Calculated properties

Sb2O3 (Fd-3m) by r2SCAN+D3 => heat of formation -1.4 eV per atom; vs lab value: formation enthalpy = -711.3 kJ/mol (cubic, 298 K)
ZrBa2S4 (I4/mmm) by LAK => heat of formation -2.2 eV per atom